Formula	Symmetry	Method	Remark	E_f [eV per atom]
Bi1 O6 Ru1 Sr2	Fm-3m	RPBE	not the ground state; doubtful: it includes the strain energy of another functional's geometry	-1.65
Nb1 O6 Sn1 Sr2	P4/mmm	DFT (LDA)	-	-2.88
D019 Mg3Al	-	DFT (LDA)	doubtful: it includes the strain energy of another functional's geometry	0.04
Pb1 S1 Se1 Sn1	P4/mmm	LAK	doubtful: it includes the strain energy of another functional's geometry	-0.49